DFT (LDA) predicts that Cd4Rh2HgSi (R3m) has a density of states within about 0.2 eV of the Fermi level of 0.378 states/eV per atom.

DFT (PBE) gives ordered Ta0.5Nb0.5C (P-6m2) (at 5 GPa, starting from the P3m1 structure) a density of states within about 0.2 eV of the Fermi level of 0.447 states/eV per atom, a mean Fermi velocity of 5.917 10⁵ m/s and an enthalpy relative to the P-6m2 structure of 2.58 meV/atom.